Simulation summary

V4CN3 (P2/m); GGA-PBEsol (remark: doubtful: two programs disagree under PBEsol); enthalpy of formation: -1.05 eV atom⁻¹
MgGa$_{2}$Ge (P4/mmm, No. 123); PET-OMat-S (machine-learned potential) (remark: doubtful: it relaxed to a cell whose proportions differ from the given one's by over 8%); enthalpy of formation: -0.05 eV atom⁻¹